Within r²SCAN, tetragonal Ag3 Ca1 Zn1 (#107) is found to have an imaginary part of the interband dielectric function at 0.5 eV of 97, an imaginary part of the interband dielectric function at 0.75 eV of 44, an imaginary part of the interband dielectric function at 1 eV of 28, an imaginary part of the interband dielectric function at 1.25 eV of 20, an imaginary part of the interband dielectric function at 1.5 eV of 13 and an imaginary part of the interband dielectric function at 2 eV of 8.1.